According to DFT-r2SCAN, Zr2N (P4_2/mnm) (at the lattice parameters of Ti2N) has a near-Fermi-level density of states (DOS, window half-width ≈ 0.2 eV) of 0.484 states/eV per atom.
According to DFT-r2SCAN, Be5NbO6 (C2/m) has an E_f of -2.00 eV per atom.